SiS in Cmc21 was studied in strained cells' stresses (r2SCAN+rVV10), where its longitudinal modulus, as AMSET was given it equals 63 GPa.
The (111) surface of Zr2Ge in I4/mcm was studied in r2SCAN, where its work function equals 3.73 eV.
Zr4CuGa in I422 was studied in phonons alone in r2SCAN, at 300 K, where its mean free path of electrons at 300 K in r2SCAN, with any correction for spin-orbit coupling equals 2.7 nm and its phonon-limited resistivity at 300 K in r2SCAN, with any correction for spin-orbit coupling equals 96.98 μΩ cm.
AcPd2Bi2 in P21/m was studied in r2SCAN+rVV10, where its formation energy equals -0.76 eV/atom.